Calculated properties

HSE06-D3(BJ)//r2SCAN+rVV10 run on hydroxylated wurtzite ZnO(0001), with 5.6 bridging OH per nm², reaction C6H6N* + H* → aniline at a full inhibitor layer of aniline (bound by aniline + OH* → C6H6N* + H2O; 4.9 per nm²), 1.44 nm² cell (remark: r2SCAN+rVV10 missed its lab check on layers' densities and losses; the polar slab has an unscreened field) finished: largest step barrier relative to a minimum on the path = 2.10 eV, energy of desorption of the volatile product = 0.92 eV
HSE06-D3(BJ)//r2SCAN+rVV10 run on rutile SnO2(110) terminated by 4.7 terminal and 4.7 bridging OH groups per nm², reaction O-H* + MoOCl4 → O-MoOCl3* + HCl, 1.29 nm² periodic slab model (remark: r2SCAN+rVV10 missed its lab check on barriers; a higher saddle may lie on the way; a lower path may exist; other bonds change too; sensitive to the slab's thickness; the products lie above the transition state; the saddle covers only an earlier part of the step; the saddle covers only part of the step; the saddle may be that of another motion) finished: largest step barrier relative to a minimum on the path = 0.22 eV
rev-vdW-DF2//r2SCAN+rVV10 run on AlN(0001), with NH2 on three in four of the top Al atoms and NH3 on the rest, carrying the product of Ru(chd)(CO)3 → Ru(chd)(CO)2* + CO, reaction Ru(chd)(CO)2* + H2 → Ru(chd)(CO)(H2)* + CO (with further changes of bonds), 1.00 nm² cell (remark: not checked against measurements; a higher saddle may lie on the way; other bonds change too; the ligand could probably leave far faster unaided; the polar slab has an unscreened field; the reference surface relaxed to a lower form; the saddle may be that of another motion; the surface rearranged as it relaxed) finished: largest step barrier relative to a minimum on the path = 2.63 eV
optB88-vdW//r2SCAN+rVV10 run on clean distorted cubic-phase TaN(100), reaction MoO2(acac)2 → C10H13MoO6* + H* (by C-H scission, on the surface's metal atoms; MoO2(acac)2 = bis(acetylacetonato)dioxomolybdenum), 1.54 nm² periodic slab model (remark: r2SCAN+rVV10 missed its lab check on barriers; crowded by its periodic images; its electronic state is in doubt; other bonds change too; the ideal slab's distortion is peculiar to this cell) finished: largest step barrier relative to a minimum on the path = 0.65 eV